Simulation summary

When Cs3LaY2S6 (space group C2/m) (at 600 K) is calculated with r2SCAN+rVV10, the third-order anharmonic force in classically sampled thermal configurations as a percent of the harmonic force is 27, the 4ph percentage of the scattering rate of heat-carrying modes is 15 and the coherence contribution to lattice thermal conductivity in percent is 12.
When Sr4SeS3 (space group C2/m) (at 600 kelvin) is calculated with r2SCAN+rVV10, the third-order anharmonic force in classically sampled thermal configurations as a percent of the harmonic force is 25, the 4ph percentage of the scattering rate of heat-carrying modes is 12 and the coherence contribution to lattice thermal conductivity in percent is 6.